compound & space group & functional & thermal expansion along c at 300 K by r2SCAN [10⁻⁶/K] \\
\hline
CaSnO3 & R-3 & r²SCAN, quasi-harmonic to first order & 9.5 \\